Formula  Space group  System  Method  Remark  Result
pristine (100)-oriented Si0.5Ge0.5 surface with p(2×2)-ordered asymmetric dimers  -  one impact of a neutral 15 eV Ar atom, incident along the normal, aimed at a point 0.1 Å from the highest Si atom, on a line that passes 0.10 Å from Si 0.9 Å below the top and 1.97 Å from Ge 3.1 Å below the top, slab at 0 K, at the moment of the greatest force on the projectile  r2SCAN molecular dynamics  one trajectory, not a mean  force on the incident particle 24.8 eV/Å; projectile–Si nearest-neighbor distance 1.64 Å; signed depth of the projectile from the uppermost host atom (positive downward) -0.49 Å; kinetic energy of the projectile 3.90 eV
w-AlN  -  complex formed by substitutional calcium on the aluminum site and a nitrogen vacancy defect, overall spin moment 0 μB when the defect charge is 0, 1 μB when it is -1  HISS  such barriers missed their lab check, and real ones can be far lower  Marcus barrier for conduction-band electron capture by the 0 charge state 0.09 eV
wurtzite GaN  -  complex formed by substitutional cadmium on the gallium site and a gallium vacancy defect, overall spin moment 1 μB when the defect charge is +1, 0 μB when it is 0  DFT (r2SCAN)  the same atoms are lower as another defect  mass-weighted atomic displacement between the relaxed +1 and 0 charge states 1.62 amu^½ Å; maximum ionic displacement between the +1 and 0 charge states 0.11 Å
α-Al2O3  R-3c  complex formed by substitutional carbon on the aluminum site and substitutional lanthanum on the aluminum site, charge -1, C1 symmetry, atom: the defect's C, with 2 O as neighbours  DFT (r2SCAN)  -  ωE (stiffest axis, all other atoms clamped) 914 cm^-1; middle principal Einstein frequency of the atom with the rest of the lattice held fixed 826 cm^-1; Einstein wavenumber along the softest principal axis (all other atoms fixed) 471 cm^-1